Calculated properties

Calculations on N₂O on clean InP(110) (coverage 0.68 per nm², reacted: split into N2 (unbound) and O (on P), 1 N-O bond opened) with RPBE-D3//r2SCAN+rVV10 (remark: the same calculation in r2SCAN+rVV10 missed its lab check; other products may be lower) yield a reactive adsorption energy from the gas (negative if exothermic) of -2.20 eV.
With r2SCAN+rVV10, we obtain for one H2O molecule in Si₂N₂O in non-crystalline form (lowest-energy interstitial site of one cell, centre 2.37 Å from the nearest pristine host atom, shortest contact with the host H···O 1.72 Å, static configuration) (remark: a learned potential made the glass; for the intact gas, which may also react with the glass) a Bader charge of the molecule of -0.02 e, a longest bond length in the molecule of 0.991 Å, a largest displacement of an atom of the glass of 0.15 Å and a strain energy of the glass of 0.48 eV.